Computed values

[r2SCAN+rVV10 with HSE06 band edges] orthorhombic Sr2Ta2O7 (010)/orthorhombic OsP2 (101) heterostructure: valence offset (film less substrate) = -3.63 eV, conduction offset (film less substrate) = -0.65 eV
[r2SCAN+rVV10 with HSE06 band edges] cubic YNiBi (110)/tetragonal ZnSnP2 (110) heterostructure: valence offset (film less substrate) = 0.84 eV, conduction offset (film less substrate) = -0.65 eV
[r2SCAN+rVV10 with HSE06 band edges] tetragonal CdZnTe2 (100) [zincblende (110)]/pyrochlore La2Zr2O7 (110) heterostructure: valence offset (film less substrate) = 2.43 eV, conduction offset (film less substrate) = -1.59 eV
[r2SCAN+rVV10 with HSE06 band edges] orthorhombic YBO3 (100)/zircon-type HfSiO4 (101) heterostructure: valence offset (film less substrate) = 0.22 eV, conduction offset (film less substrate) = 0.05 eV